Calculated properties

## a single Ag adatom at a B step (with a triangular microfacet) of Rh(111)
r2SCAN+rVV10 results
remark: this method missed its lab check on barriers; the slab's magnetism may be an artefact
diffusion barrier for hops on the terrace above the step: 0.087 eV
diffusion barrier for hopping along the lower step edge: 0.420 eV
step-descent barrier by hopping, from the upper step edge: 0.512 eV
EES (hopping), descent saddle relative to terrace saddle: 0.474 eV
Ea for step descent by exchange (initial state at the upper step edge): 0.801 eV
Schwoebel barrier for exchange at the step edge (descent saddle less terrace saddle): 0.762 eV

## a single Ru adatom at an A step (with a square microfacet) of Re(0001)
PBEsol results
remark: the same calculation in r2SCAN+rVV10 missed its lab check on barriers
diffusion barrier for hops on the terrace above the step: 0.643 eV
diffusion barrier for hopping along the lower step edge: 1.212 eV
step-descent barrier by hopping, from the upper step edge: 1.167 eV
EES (hopping), descent saddle relative to terrace saddle: 0.404 eV
Ea for step descent by exchange (initial state at the upper step edge): 0.766 eV
Schwoebel barrier for exchange at the step edge (descent saddle less terrace saddle): 0.002 eV

## single Au adatom at a close-packed step on the W(110) surface
PBEsol results
remark: the same calculation in r2SCAN+rVV10 missed its lab check on barriers
diffusion barrier for hops on the terrace above the step: 0.258 eV
diffusion barrier for hopping along the lower step edge: 0.279 eV
step-descent barrier by hopping, from the upper step edge: 0.262 eV
EES (hopping), descent saddle relative to terrace saddle: 0.010 eV

## a single Ir adatom at a B step (with a triangular microfacet) of Ag(111)
RPBE results
remark: the same calculation in r2SCAN+rVV10 missed its lab check on barriers; the adatom is metastable, as it's lower once it enters or rearranges the surface; functionals disagree on its spin
diffusion barrier for hops on the terrace above the step: 0.093 eV
diffusion barrier for hopping along the lower step edge: 0.473 eV
step-descent barrier by hopping, from the upper step edge: 0.630 eV
EES (hopping), descent saddle relative to terrace saddle: 0.537 eV
Ea for step descent by exchange (initial state at the upper step edge): 0.058 eV
Schwoebel barrier for exchange at the step edge (descent saddle less terrace saddle): -0.035 eV

## single In adatom at a close-packed step on the Ta(110) surface
r2SCAN+rVV10 results
remark: this method missed its lab check on barriers; the program warned about an electronic state; the slab's magnetism may be an artefact
diffusion barrier for hops on the terrace above the step: 0.130 eV
step-descent barrier by hopping, from the upper step edge: 0.632 eV
EES (hopping), descent saddle relative to terrace saddle: 0.423 eV
Ea for step descent by exchange (initial state at the upper step edge): 0.697 eV
Schwoebel barrier for exchange at the step edge (descent saddle less terrace saddle): 0.488 eV

## single Pt adatom at a close-packed step on the Ir(100) surface
RPBE results
remark: the same calculation in r2SCAN+rVV10 missed its lab check on barriers
diffusion barrier for hops on the terrace above the step: 0.892 eV
diffusion barrier for hopping along the lower step edge: 0.675 eV
step-descent barrier by hopping, from the upper step edge: 1.030 eV
EES (hopping), descent saddle relative to terrace saddle: 0.064 eV
Ea for step descent by exchange (initial state at the upper step edge): 1.562 eV
Schwoebel barrier for exchange at the step edge (descent saddle less terrace saddle): 0.595 eV

## lone Cr adatom at a square-microfaceted A step on Al(111)
RPBE results
remark: the same calculation in r2SCAN+rVV10 missed its lab check on barriers
diffusion barrier for hops on the terrace above the step: 0.013 eV
diffusion barrier for hopping along the lower step edge: 0.368 eV
step-descent barrier by hopping, from the upper step edge: 0.363 eV
EES (hopping), descent saddle relative to terrace saddle: 0.237 eV
Ea for step descent by exchange (initial state at the upper step edge): 0.058 eV
Schwoebel barrier for exchange at the step edge (descent saddle less terrace saddle): -0.067 eV

## single Au adatom at a close-packed step on the Pt(100) surface
PBEsol results
remark: the same calculation in r2SCAN+rVV10 missed its lab check on barriers
diffusion barrier for hops on the terrace above the step: 0.702 eV
diffusion barrier for hopping along the lower step edge: 0.458 eV
step-descent barrier by hopping, from the upper step edge: 0.700 eV
EES (hopping), descent saddle relative to terrace saddle: -0.038 eV
Ea for step descent by exchange (initial state at the upper step edge): 1.356 eV
Schwoebel barrier for exchange at the step edge (descent saddle less terrace saddle): 0.618 eV

## lone Pt adatom at a square-microfaceted A step on Zr(0001)
PBEsol results
remark: the same calculation in r2SCAN+rVV10 missed its lab check on barriers
diffusion barrier for hops on the terrace above the step: 0.365 eV
diffusion barrier for hopping along the lower step edge: 0.511 eV
step-descent barrier by hopping, from the upper step edge: 1.323 eV
EES (hopping), descent saddle relative to terrace saddle: 1.083 eV
Ea for step descent by exchange (initial state at the upper step edge): 0.222 eV
Schwoebel barrier for exchange at the step edge (descent saddle less terrace saddle): -0.018 eV

## lone Mn adatom at a square-microfaceted A step on Au(111)
r2SCAN+rVV10 results
remark: this method missed its lab check on barriers
diffusion barrier for hops on the terrace above the step: 0.076 eV
diffusion barrier for hopping along the lower step edge: 0.504 eV
step-descent barrier by hopping, from the upper step edge: 0.339 eV
EES (hopping), descent saddle relative to terrace saddle: 0.256 eV
Ea for step descent by exchange (initial state at the upper step edge): 0.017 eV
Schwoebel barrier for exchange at the step edge (descent saddle less terrace saddle): -0.065 eV